Computed values

Compound; Space group; System; Functional; Result
LaTiPt2Zn intermetallic; I-4m2, tetragonal; biaxially strained by +2.25% in the (100) plane, cell otherwise fixed; OFR2; electronic DOS in a window of about ±0.2 eV centered on the Fermi energy 1.107 states/eV per atom
VRh7; Fm-3m; -; hybrid DFT (HSE06); "electronic DOS in a window of about ±0.2 eV centered on the Fermi energy 0.812 states/eV per atom; Hill shear modulus 181.4 GPa; Young's modulus (Voigt–Reuss–Hill average) 451.1 GPa; elastic stiffness constant C11 470.6 GPa; elastic stiffness constant C12 204.1 GPa; elastic stiffness constant C44 223.1 GPa"
CdCN2; R-3m, rhombohedral; -; WC; "electronic DOS in a window of about ±0.2 eV centered on the Fermi energy 0.150 states/eV per atom; Fermi-surface average of v_F 3.494 10⁵ m/s"
ScIrCoIn; F-43m; -; GAM; "electronic DOS in a window of about ±0.2 eV centered on the Fermi energy 0.418 states/eV per atom; Fermi-surface average of v_F 3.008 10⁵ m/s; Hill shear modulus 78.16 GPa; Young's modulus (Voigt–Reuss–Hill average) 197.3 GPa; elastic stiffness constant C11 205.4 GPa; elastic stiffness constant C12 104.5 GPa"
scandium vanadium zinc nitride Sc2VZnN; P4/mmm, tetragonal; -; hybrid DFT (HSE06); "electronic DOS in a window of about ±0.2 eV centered on the Fermi energy 0.233 states/eV per atom; spin polarization P close to the Fermi level -17.05 %; maximum local spin moment 1.699 Bohr magnetons"
gold germanide Au3Ge; Pm-3m, cubic; -; DFT (PBEsol); "electronic DOS in a window of about ±0.2 eV centered on the Fermi energy 0.299 states/eV per atom; Hill shear modulus 7.85 GPa; Young's modulus (Voigt–Reuss–Hill average) 23.11 GPa; elastic stiffness constant C11 146.3 GPa; elastic stiffness constant C12 131.0 GPa; elastic stiffness constant C44 7.99 GPa"
BaAu3Ga intermetallic; I4mm, tetragonal; in the unit cell of BaAu3Si; TM; electronic DOS in a window of about ±0.2 eV centered on the Fermi energy 0.469 states/eV per atom
Ga2AlNAs2; Cm, monoclinic; -; DFT-LDA; electronic DOS in a window of about ±0.2 eV centered on the Fermi energy 0.032 states/eV per atom
NiSiGe; Pmn21, orthorhombic; -; DFT (PBEsol); "electronic DOS in a window of about ±0.2 eV centered on the Fermi energy 0.345 states/eV per atom; Hill shear modulus 64.06 GPa; Young's modulus (Voigt–Reuss–Hill average) 166.2 GPa; ν_H 0.297; v_L (polycrystal) 5.973 km s⁻¹; polycrystalline transverse sound velocity 3.208 km s⁻¹"
VWIrPt intermetallic; Pmmm, orthorhombic; in the unit cell of VWIrNi; HSE12; "electronic DOS in a window of about ±0.2 eV centered on the Fermi energy 0.299 states/eV per atom; Fermi-surface average of v_F 8.899 10⁵ m/s"
MgHfPtZn intermetallic; F-43m, cubic; at a pressure of 5 GPa; PBEsol+SOC; "electronic DOS in a window of about ±0.2 eV centered on the Fermi energy 0.423 states/eV per atom; Fermi-surface average of v_F 3.898 10⁵ m/s"
CaPtSiGe2; I4mm; +1.2% biaxial strain in the (110) plane; PBEsol+SOC; electronic DOS in a window of about ±0.2 eV centered on the Fermi energy 0.313 states/eV per atom
Sr3Zn4; Immm; -; hybrid DFT (HSE06); electronic DOS in a window of about ±0.2 eV centered on the Fermi energy 0.718 states/eV per atom
Nb3Au2 intermetallic; I4/mmm, tetragonal; +1.5% [100] uniaxial strain; hybrid DFT (HSE06); "electronic DOS in a window of about ±0.2 eV centered on the Fermi energy 0.515 states/eV per atom; E_strained − E_unstrained 2.041 meV/atom; longitudinal stress in uniaxial tension (+) or compression (−) 2.406 GPa"
InGa2B2As5; R3m, rhombohedral; in the unit cell of InGa2B2P5; DFT (r2SCAN); electronic DOS in a window of about ±0.2 eV centered on the Fermi energy 0.068 states/eV per atom
scandium cobalt silicide ScCoSi; P4/nmm, tetragonal; -; HISS; electronic DOS in a window of about ±0.2 eV centered on the Fermi energy 0.259 states/eV per atom
cobalt aluminum germanide Co2AlGe2; P-3m1, trigonal; -; rSCAN; electronic DOS in a window of about ±0.2 eV centered on the Fermi energy 0.374 states/eV per atom
vanadium sulfide VS; P-6m2, hexagonal; in the unit cell of NbS; DFT (r2SCAN); "electronic DOS in a window of about ±0.2 eV centered on the Fermi energy 0.988 states/eV per atom; Fermi-surface average of v_F 2.821 10⁵ m/s"
CoAg5 intermetallic; P4/mmm, tetragonal; -; r2SCAN+rVV10; "electronic DOS in a window of about ±0.2 eV centered on the Fermi energy 0.392 states/eV per atom; spin polarization P close to the Fermi level -31.45 %; maximum local spin moment 2.100 Bohr magnetons"
NiAuIn intermetallic; Imma, orthorhombic; -; rVV10; electronic DOS in a window of about ±0.2 eV centered on the Fermi energy 0.479 states/eV per atom
NiBi2 intermetallic; C2/m, monoclinic; under uniaxial strain of +2.4% in the [001] direction, other dimensions fixed; DFT (PBEsol); "electronic DOS in a window of about ±0.2 eV centered on the Fermi energy 0.468 states/eV per atom; E_strained − E_unstrained 3.716 meV/atom; longitudinal stress in uniaxial tension (+) or compression (−) 2.054 GPa"
titanium arsenide Ti2As; I4/mmm, tetragonal; -; hybrid DFT (HSE06); electronic DOS in a window of about ±0.2 eV centered on the Fermi energy 0.475 states/eV per atom
yttrium titanium indium carbide YTi2InC; P4/mmm, tetragonal; -; N12; electronic DOS in a window of about ±0.2 eV centered on the Fermi energy 0.819 states/eV per atom
Y2ZnPt3; R-3m; on the lattice of Y2ZnNi3; DFT (PBEsol); electronic DOS in a window of about ±0.2 eV centered on the Fermi energy 0.477 states/eV per atom